DFT results

With TM, we obtain for ordered Ti0.5Hf0.5N in R-3m (at 4 GPa) a density of electronic states g(E) within roughly 0.2 eV on either side of the Fermi level of 0.387 states/eV per atom and an average band velocity magnitude at E_F of 6.603 10⁵ m/s. Calculations on Cd3V in Pm-3m (same cell size and shape as NbCd3) with r2SCAN meta-GGA yield a mean nearest-neighbour distance of 3.025 Å and an average nearest-neighbor distance at the 12-coordinate V site of 3.025 Å. Calculations on Co3Zn2B2 in Cmmm with HSE06 hybrid DFT (remark: doubtful: the cell isn't fully relaxed) yield a net magnetization of 0.6 μB/atom. Calculations on Ga in R-3m (-1.5% biaxial strain in the (0001) plane) with r2SCAN meta-GGA yield an a of 6.892 Å, a unit cell dimension c of 18.50 Å, a crystal density of 5.478 g/cm^3, a mean nearest-neighbour distance of 2.505 Å, a minimum distance from Ga to its nearest neighbors of 2.403 Å and a maximum first-shell bond length around gallium of 2.662 Å. In experiments on unstrained Ga (face-centred orthorhombic, Cmce), the density is 5.91 g/cm³ (293 K). With SevenNet-l3i5 (machine-learned potential), we obtain for K3TeO3F3 in R3 a lowest Γ-point phonon frequency excluding acoustic modes (imaginary reported as negative) of 60.97 cm-1. Calculations on HfSeCl2 in R3m with MACE-MPA-0 (machine-learned potential) yield a V/N of 21 Å3/atom. Calculations on CoFeSi in P3m1 with PET-OMat-S (machine-learned potential) yield an incompressibility of 199 GPa. Calculations on cinnabar (mercuric sulfide) ((11-20) biaxial strain, ε = +1.5%) with r2SCANh yield a calculated smallest direct gap of 2.631 eV. In experiments on unstrained HgS (hexagonal, P3121), the band gap is 2.0 eV (300 K).